{"compound": "intermetallic Au3AgZn4", "space_group": "R-3m, No. 166", "method": "PBEsol", "compression modulus [GPa]": 135}
{"compound": "Mg2Hg2S3Te", "space_group": "Cmmm", "method": "PBEsol", "compression modulus [GPa]": 72}
{"compound": "yttrium titanium nitride YTi2N3", "space_group": "I4/mmm, No. 139", "method": "HSE06", "compression modulus [GPa]": 225}
{"compound": "intermetallic MgHfCoGa", "space_group": "F-43m, No. 216", "method": "HSE06", "remark": "doubtful: a missing or small moment may come from starting with too little spin, or none", "compression modulus [GPa]": 122}
{"compound": "tungsten gallium carbide W2GaC", "space_group": "P63/mmc, No. 194", "method": "PBEsol", "compression modulus [GPa]": 225}
{"compound": "intermetallic TaMo2W3", "space_group": "P4/mmm, No. 123", "method": "MACE-MPA-0 (machine-learned potential)", "compression modulus [GPa]": 342}
{"compound": "intermetallic MgPd2Ga", "space_group": "P4/mmm, No. 123", "method": "PET-OMat-S (machine-learned potential)", "compression modulus [GPa]": 117}
{"compound": "intermetallic MgPtZn", "space_group": "Amm2, No. 38", "method": "PET-MAD-S 1.6 (machine-learned potential)", "compression modulus [GPa]": 113}